{"compound": "initially bare TiN(100) surface with N replaced by 3 F (1.4 per nm²)", "system": "recoil ejection of Ti from the surface, kick along the outward normal to the Ti atom, which has 4 Ti-N and 1 Ti-F bonds to the surface and lies 2.04 Å below the highest atom, 0.71 nm² cell at 0 K", "method": "r2SCAN+rVV10 on r2SCAN geometries", "remark": "not checked against measurements; the free atom's calculated spin isn't the real one's", "frozen-atom removal energy (to take neutral Ti far away with every atom frozen) [eV]": 8.68}
{"compound": "fluorinated monoclinic HfO2(001) (7.6 bridging fluorine atoms per square nanometre), modified by replacement of O with 2 fluorine atoms, 5.7 per square nanometre", "system": "recoil ejection of HfF from the surface, kick along the outward normal to the group HfF as a whole, which has 2 Hf-O and 5 Hf-F bonds to the surface and whose Hf lies 1.61 Å below the highest atom, 1.06 nm² cell at 0 K", "method": "r2SCAN+rVV10 on r2SCAN geometries", "remark": "not checked against measurements", "frozen-atom removal energy (to take neutral HfF far away with every atom frozen) [eV]": 21.76}
{"compound": "initially bare Si(100), with buckled dimers (p(2×2)), then modified (added Cl: 13.5 per nm²)", "system": "recoil ejection of SiCl3 from the surface, kick along the outward normal to the group SiCl3 as a whole, which has 1 Si-Si bond to the surface and whose Si lies 1.88 Å below the highest atom, 1.18 nm² cell at 0 K", "method": "r2SCAN+rVV10 on r2SCAN geometries", "remark": "the same calculation in r2SCAN missed its lab check on differences between elements' cohesive energies", "frozen-atom removal energy (to take neutral SiCl3 far away with every atom frozen) [eV]": 3.03}